Calculations on the (10$\bar{1}$0) surface plane of 2H-carborundum (13.3 Å film with H-terminated surfaces) with DFT-r2SCAN yield a surface energy relative to the bulk and H2 molecules of 0.014 J/m². Calculations on the (10-10) surface of Ge3Si (space group P63mc) (13.7 Å film, hydrogen-capped) with DFT (LDA) (remark: doubtful: it includes the strain energy of another functional's geometry) yield a surface energy relative to the bulk and H2 molecules of 0.158 J/m². With DFT-PBEsol, we obtain for the (11-20) surface of SiSn (space group P63mc) (8.5 Å film, hydrogen-capped) a surface energy relative to the bulk and H2 molecules of 0.314 J/m². With DFT-PBEsol, we obtain for the (110) surface plane of zincblende tin monocarbide (7.1 Å film with H-terminated surfaces) a surface energy relative to the bulk and H2 molecules of -0.221 J/m². With DFT-r2SCAN, we obtain for the (10$\bar{1}$0) surface plane of ordered Sn$_{0.25}$Ge$_{0.75}$ (space group P$\bar{3}$m1) (3.6 Å film with H-terminated surfaces) a surface energy relative to the bulk and H2 molecules of 0.284 J/m². With MACE-MPA-0 (machine-learned potential), we obtain for the (010) surface of Si3Ge2Sn (space group Imm2) (8.1 Å film, hydrogen-capped) a surface energy relative to the bulk and H2 molecules of 0.162 J/m². Calculations on the (010) surface plane of C3 Ge2 Sn1 (space group Imm2) (20.0 Å film with H-terminated surfaces) with DFT-PBE (remark: doubtful: it includes the strain energy of another functional's geometry) yield a surface energy relative to the bulk and H2 molecules of -0.287 J/m². Calculations on the (010) surface plane of ordered Sn$_{0.25}$Si$_{0.25}$Ge$_{0.5}$ (space group Fmm2) (14.8 Å film with H-terminated surfaces) with PBE+D3 (remark: doubtful: it includes the strain energy of another functional's geometry) yield a surface energy relative to the bulk and H2 molecules of 0.574 J/m². Calculations on the (100) surface plane of ordered Si$_{0.5}$Ge$_{0.5}$ (space group Iba2) (10.2 Å film with H-terminated surfaces) with SevenNet-l3i5 (machine-learned potential) yield a surface energy relative to the bulk and H2 molecules of 0.217 J/m². Calculations on the (100) surface of Ge5Sn (space group I-4m2) (6.2 Å film, hydrogen-capped) with DFT-PBEsol yield a surface energy relative to the bulk and H2 molecules of 0.376 J/m². With PET-OMat-S (machine-learned potential), we obtain for the (110) surface plane of alpha-elemental tin (9.4 Å film with H-terminated surfaces) a surface energy relative to the bulk and H2 molecules of 0.410 J/m². With DFT-PBEsol, we obtain for the (11$\bar{2}$0) surface plane of ordered Sn$_{0.5}$Ge$_{0.25}$Si$_{0.25}$ (space group P3m1) (6.3 Å film with H-terminated surfaces) a surface energy relative to the bulk and H2 molecules of 0.181 J/m². With DFT-r2SCAN, we obtain for the (11$\bar{2}$0) surface plane of ordered Sn$_{0.5}$Ge$_{0.5}$ (space group R$\bar{3}$m) (8.8 Å film with H-terminated surfaces) (remark: doubtful: it includes the strain energy of another functional's geometry) a surface energy relative to the bulk and H2 molecules of 0.254 J/m². With DFT-PBE, we obtain for the (110) surface plane of germanium-IV (5.0 Å film with H-terminated surfaces) a surface energy relative to the bulk and H2 molecules of 0.352 J/m². Calculations on the (111) surface plane of carbon (space group Fd$\bar{3}$m) (14.4 Å film with H-terminated surfaces) with DFT-PBEsol yield a surface energy relative to the bulk and H2 molecules of -0.926 J/m². Calculations on the (100) surface plane of Ge1 Si2 (space group C2/m) (11.8 Å film with H-terminated surfaces) with MS2 (remark: doubtful: it includes the strain energy of another functional's geometry) yield a surface energy relative to the bulk and H2 molecules of 0.139 J/m². With MACE-MPA-0 (machine-learned potential), we obtain for the (001) surface plane of ordered Ge$_{0.4}$Si$_{0.6}$ (space group C2/m) (16.0 Å film with H-terminated surfaces) a surface energy relative to the bulk and H2 molecules of 0.293 J/m². Calculations on the (111) surface plane of diamond cubic elemental silicon (15.7 Å film with H-terminated surfaces) with rSCAN (remark: doubtful: it includes the strain energy of another functional's geometry) yield a surface energy relative to the bulk and H2 molecules of 0.101 J/m². Calculations on the (100) surface of SnSi2 (space group I-4m2) (8.2 Å film, hydrogen-capped) with DFT (LDA) (remark: doubtful: it includes the strain energy of another functional's geometry) yield a surface energy relative to the bulk and H2 molecules of 0.171 J/m². Calculations on the (100) surface plane of Ge3 Si2 Sn1 (space group Pmn2$_{1}$) (6.2 Å film with H-terminated surfaces) with rev-vdW-DF2 (remark: doubtful: it includes the strain energy of another functional's geometry) yield a surface energy relative to the bulk and H2 molecules of 0.397 J/m². Calculations on the (010) surface plane of Ge1 Si4 Sn1 (space group Imm2) (8.0 Å film with H-terminated surfaces) with DFT-PBEsol yield a surface energy relative to the bulk and H2 molecules of 0.213 J/m². With PET-OMat-S (machine-learned potential), we obtain for the (11$\bar{2}$0) surface plane of Ge3 Si1 Sn2 (space group P3m1) (8.4 Å film with H-terminated surfaces) a surface energy relative to the bulk and H2 molecules of 0.205 J/m². With DFT-r2SCAN, we obtain for the (11$\bar{2}$0) surface plane of Ge2 Sn1 (space group P$\bar{3}$m1) (6.3 Å film with H-terminated surfaces) (remark: doubtful: it includes the strain energy of another functional's geometry) a surface energy relative to the bulk and H2 molecules of 0.365 J/m². Calculations on the (100) surface plane of ordered Si$_{0.5}$Ge$_{0.5}$C (space group P$\bar{4}$m2) (4.7 Å film with H-terminated surfaces) with DFT (LDA) (remark: doubtful: it includes the strain energy of another functional's geometry) yield a surface energy relative to the bulk and H2 molecules of -0.326 J/m². With MACE-MPA-0 (machine-learned potential), we obtain for the (11$\bar{2}$0) surface plane of ordered Si$_{0.5}$Ge$_{0.25}$Sn$_{0.25}$ (space group P3m1) (6.2 Å film with H-terminated surfaces) a surface energy relative to the bulk and H2 molecules of 0.180 J/m². Calculations on the (010) surface plane of ordered Ge$_{0.25}$Si$_{0.75}$ (space group Imm2) (6.4 Å film with H-terminated surfaces) with DFT-PBEsol yield a surface energy relative to the bulk and H2 molecules of 0.212 J/m². Calculations on the (11$\bar{2}$0) surface plane of ordered Sn$_{0.25}$Si$_{0.75}$ (space group R3m) (4.1 Å film with H-terminated surfaces) with DFT-PBE yield a surface energy relative to the bulk and H2 molecules of 0.130 J/m². Calculations on the (100) surface plane of Ge1 Si3 Sn2 (space group Imm2) (8.2 Å film with H-terminated surfaces) with DFT (LDA) (remark: doubtful: it includes the strain energy of another functional's geometry) yield a surface energy relative to the bulk and H2 molecules of 0.201 J/m². Calculations on the (100) surface plane of Ge5 Si1 (space group Imm2) (4.0 Å film with H-terminated surfaces) with DFT-PBE (remark: doubtful: it includes the strain energy of another functional's geometry) yield a surface energy relative to the bulk and H2 molecules of 0.303 J/m². With DFT-r2SCAN, we obtain for the (11$\bar{2}$0) surface plane of Ge4 Si1 Sn1 (space group P3m1) (6.1 Å film with H-terminated surfaces) (remark: doubtful: it includes the strain energy of another functional's geometry) a surface energy relative to the bulk and H2 molecules of 0.274 J/m².